Calculations on AuV₄C₂S(112̄0) [P6̄m2] (thickness t = 7.5 Å) with r2SCAN yield a density of states within about 0.2 eV of the Fermi level of 0.686 states/eV per atom.

Calculations on Mo₂V(010) [P2₁/m] (thickness t = 10.9 Å) with LDA yield a density of states within about 0.2 eV of the Fermi level of 0.907 states/eV per atom.

Calculations on MoTi₄Zr₂N₇(100) [C2/m] (thickness t = 9.6 Å) with MS0 yield a density of states within about 0.2 eV of the Fermi level of 0.463 states/eV per atom.

With PBEsol, we obtain for TaZrC₂(100) [P4/nmm] (thickness t = 8.0 Å) a density of states within about 0.2 eV of the Fermi level of 0.336 states/eV per atom.

With PBEsol, we obtain for Ru₂WNbTa₂(100) [Cmmm] (thickness t = 8.9 Å) a density of states within about 0.2 eV of the Fermi level of 0.862 states/eV per atom.

Calculations on CuPd₂Mg(110) [Fm3̄m] (thickness t = 4.3 Å) with LDA yield a density of states within about 0.2 eV of the Fermi level of 0.296 states/eV per atom.

Calculations on AgPt₄ [C2/m] with LDA yield a density of states within about 0.2 eV of the Fermi level of 1.438 states/eV per atom.

With r2SCAN, we obtain for SnY₂C(112̄0) [P6₃/mmc] (thickness t = 9.0 Å) a density of states within about 0.2 eV of the Fermi level of 0.336 states/eV per atom.

Calculations on Al₃ZnSc₃Si₂(101̄0) [P6̄2m] (thickness t = 11.6 Å) with PBEsol yield a density of states within about 0.2 eV of the Fermi level of 0.399 states/eV per atom.

With PBEsol, we obtain for La₅CS₄(110) [I4/m] (thickness t = 19.3 Å) a density of states within about 0.2 eV of the Fermi level of 0.419 states/eV per atom.

With r2SCAN, we obtain for Co₈Mo(001) [I4/mmm] (thickness t = 5.2 Å) (remark: doubtful) a density of states within about 0.2 eV of the Fermi level of 0.811 states/eV per atom, a spin polarisation near the Fermi level of -14.78 % and a largest spin moment on one atom of 1.930 μB.

Calculations on Ga₂Mg [P6₃/mmc] with HISS yield a density of states within about 0.2 eV of the Fermi level of 0.198 states/eV per atom.

Calculations on Nb₈Ge(100) [Fmmm] (thickness t = 9.2 Å) with HISS yield a density of states within about 0.2 eV of the Fermi level of 0.826 states/eV per atom.

With r2SCAN, we obtain for a thin (101)-oriented layer of Sn₂Rh (thickness ≈ 11 Å, Ga substituted for the outermost Sn) a density of states within about 0.2 eV of the Fermi level of 0.501 states/eV per atom.

With SCC-DFTB (tight binding), we obtain for 4H hexagonal elemental silver(112̄0) (thickness t = 4.3 Å) a density of states within about 0.2 eV of the Fermi level of 0.504 states/eV per atom.

Calculations on Mo₂V₃(112̄0) [R3̄m] (thickness t = 8.5 Å) with HISS yield a density of states within about 0.2 eV of the Fermi level of 0.725 states/eV per atom.

With r2SCAN, we obtain for Au₄Fe(101) [I4/mmm] (thickness t = 8.4 Å) a density of states within about 0.2 eV of the Fermi level of 0.453 states/eV per atom, a spin polarisation near the Fermi level of -32.25 % and a largest spin moment on one atom of 3.321 μB.

With rev-vdW-DF2, we obtain for the (110) surface of Ti2Nb2CN3 [P4mm] (10.8 Å film) a density of states within about 0.2 eV of the Fermi level of 0.419 states/eV per atom.

Calculations on Bi₂AuTe(112̄0) [R3̄m] (thickness t = 8.3 Å) with SOGGA yield a density of states within about 0.2 eV of the Fermi level of 0.653 states/eV per atom.

With HSE06, we obtain for TiNb2C [P63/mmc] a density of states within about 0.2 eV of the Fermi level of 0.823 states/eV per atom.

Calculations on La4YAu5 [P4/mmm] with PBEsol yield a density of states within about 0.2 eV of the Fermi level of 0.888 states/eV per atom.

Calculations on the (110) surface of Au3InSb2 [I4/mmm] (11.2 Å film) with HSE06 yield a density of states within about 0.2 eV of the Fermi level of 0.367 states/eV per atom.

Calculations on the (110) surface of Ti3Al7 [C2/m] (15.0 Å film) with PBEsol yield a density of states within about 0.2 eV of the Fermi level of 0.513 states/eV per atom.

With r2SCAN, we obtain for ordered Hf₀.₅Zr₀.₅N(010) [C2/m] (thickness t = 4.7 Å) a density of states within about 0.2 eV of the Fermi level of 0.605 states/eV per atom.